crystal & system & functional & remark & onset of the O K-edge absorption (where the cross-section reaches 0.25 Mb) [eV] & centroid of the O K-edge absorption (over 528 to 548 eV) [eV] & peak energy of the O K-edge absorption (1st of 3 peaks) [eV] & peak energy of the O K-edge absorption (2nd of 3 peaks) [eV] & peak energy of the O K-edge absorption (3rd of 3 peaks) [eV] \\
\hline
low-density non-crystalline InGaZnO4 (mass density 5.24 g/cm³) & O atom (neighbours Ga at 1.88 Å (which has 4 O), In at 2.10 Å (6 O), Zn at 2.22 Å (5 O), In at 2.36 Å (5 O); 2.82 Å from the defect) at an O vacancy (charge +2; the missing O was bonded to 1 In, 1 Ga and 2 Zn; nearest metals In at 2.3 Å, Zn at 2.4 Å, Zn at 2.5 Å, Ga at 2.8 Å and Zn at 3.4 Å), 1 eV broadening, energies calibrated against the measured ZnO peak & LAK with a full core hole on r²SCAN geometries & such values missed their lab check; a learned potential made the glass & 531.25 & 538.60 & 533.3 & 539.1 & 545.5 \\
amorphous ternary oxide containing gallium and zinc in a mole ratio of 5 to 1 & O atom (neighbours Ga at 1.83 Å (which has 4 O), Ga at 1.95 Å (5 O), Zn at 2.07 Å (4 O)), defect-free quenched configuration #3, spectral broadening 1 eV, measured ZnO peak used as the energy calibration standard & r²SCAN with half a core hole & such values missed their lab check; a learned potential made the glass & 532.62 & 538.77 & 534.7 & 538.1 & 540.6 \\